Calculated properties

| Crystal | Space group | Functional | Result |
|---|---|---|---|
| C3H7NO7Zn | P212121 | r²SCAN+rVV10 | average volume of nitrogen atoms by Bader partitioning 12.0 Å³; average volume of hydrogen atoms by Bader partitioning 3.8 Å³; average volume of zinc atoms by Bader partitioning 8.8 Å³; average volume of carbon atoms by Bader partitioning 6.3 Å³; average volume of oxygen atoms by Bader partitioning 15.7 Å³ |
| YGaF6 | C2/m | r²SCAN+rVV10 | average volume of yttrium atoms by Bader partitioning 12.6 Å³; average volume of gallium atoms by Bader partitioning 6.4 Å³; average volume of fluorine atoms by Bader partitioning 13.6 Å³ |
| Ni8Ga2P | Immm | DFT-r2SCAN | average volume of nickel atoms by Bader partitioning 11.1 Å³; average volume of gallium atoms by Bader partitioning 11.3 Å³; average volume of phosphorus atoms by Bader partitioning 12.2 Å³ |
| La4SnBi2Te | I-4m2 | r²SCAN+rVV10 | average volume of lanthanum atoms by Bader partitioning 25.2 Å³; average volume of tin atoms by Bader partitioning 46.2 Å³; average volume of bismuth atoms by Bader partitioning 46.6 Å³; average volume of tellurium atoms by Bader partitioning 43.8 Å³ |